## loss of one H atom from adsorbed CHCHCHCHCCC to the Mo(110) surface, leaving CCHCHCHCCC* and H*
optB88-vdW//rev-vdW-DF2 results
remark: the same calculation in rev-vdW-DF2 missed its lab check
intrinsic activation energy of the surface step, from the adsorbed reactant: 0.45 eV

## reaction cyclo[C(C(C)(CH2))CCC(CH2)CHCH]* → cyclo[C(CH2)CCCCHCH]* + CH2CC* on Ru(10-15)
rev-vdW-DF2 results
remark: this method missed its lab check
intrinsic activation energy of the surface step, from the adsorbed reactant: 1.45 eV